DFT results

Calculations on the (010) surface of BaNiF4 in Cmc21 (21.6 Å film) with r2SCAN yield a magnetic moment of 0.33 μB per atom. With r2SCAN, we obtain for a neutral vacancy on the ruthenium sublattice in FeIr4Ru in Pmmm, #47 (36-atom cell) a density of states within about 0.4 eV of the Fermi level of 0.972 states/eV per atom, a spin polarisation near the Fermi level of -3.58 %, a net spin moment of the cell of 16.1 μB and a largest spin moment on one atom of 3.076 μB. With PBEsol+DMFT, we obtain for a neutral oxygen interstitial defect in Cl6KLiMn in P312, #149 (27-atom cell) a largest lasting moment of a d shell in the paramagnet of 3.261 μB and a largest instantaneous moment of a d shell of 3.474 μB. Calculations on CGaV2 MAX phase with PBEsol yield a density of states within about 0.4 eV of the Fermi level of 0.559 states/eV per atom. Calculations on IrNiSr2 in R3m, #160 with BEEF-vdW yield a density of states within about 0.4 eV of the Fermi level of 1.201 states/eV per atom. With r2SCAN+rVV10, we obtain for a (100) slab of NbSnY in P4/nmm, #129 (8.3 Å film) (remark: doubtful) a density of states within about 0.2 eV of the Fermi level of 0.678 states/eV per atom. With HSE06, we obtain for the (101) surface of Rh5Al in P4/mmm (10.6 Å film) a density of states within about 0.2 eV of the Fermi level of 0.765 states/eV per atom. Calculations on the (100) surface of ScAl2Si in I-4m2 (7.7 Å film) with r2SCAN yield a mean distance to the nearest neighbour of 2.674 Å, a distance between the film's outermost nuclei of 6.232 Å and a shortest distance between two atoms of 2.535 Å. With r2SCAN, we obtain for Co2Ga3Sc in Cmcm, #63 a lattice constant a of 8.686 Å, a lattice constant b of 7.673 Å, a lattice constant c of 5.232 Å, a density of 7.085 g/cm³, a mean distance to the nearest neighbour of 2.433 Å and a mean distance from Sc to its 15 nearest neighbours of 3.029 Å. Calculations on Al4As2GaSb3 in Cm, #8 with HSE06 yield a formation energy of -0.38 eV per atom. Calculations on a neutral vacancy on the yttrium sublattice in CRu2YZn2 in P4/mmm, #123 (24-atom cell) with HSE12s yield a density of states within about 0.4 eV of the Fermi level of 0.346 states/eV per atom. With LDA, we obtain for a (11-20) slab of CoSi4Ti in R-3m, #166 (7.2 Å film) a density of states within about 0.2 eV of the Fermi level of 0.658 states/eV per atom. With HSE06, we obtain for a (101) slab of Hf4NbZn5 in P4/mmm, #123 (6.5 Å film) a calculated band gap of 0.00 eV. With PBEsol, we obtain for a neutral Zr-on-Ge antisite in Zr5Ge2Sb in Fmmm (32-atom cell, from the pure elements) a formation energy of 3.28 eV. Calculations on a neutral Cu interstitial in MnAt2 in C2/m (36-atom cell) with HSE06 yield a calculated widest gap near the Fermi level of 1.961 eV, a net spin moment of the cell of 1 μB and a largest spin moment on one atom of 4.563 μB. Calculations on a neutral vacancy on the zirconium sublattice (6-fold site) in C2Zr3 in R-3m, #166 (35-atom cell, C-rich) with HSE06 (remark: doubtful: it includes the strain energy of another functional's geometry) yield a formation energy of 6.45 eV.